First-principles data

Crystal	System	Functional	Work function [eV]
ScNbGe	(001) film, about 7 Å thick (on the ordered crystal's own axes), with La for the outermost Sc	BLYP	2.42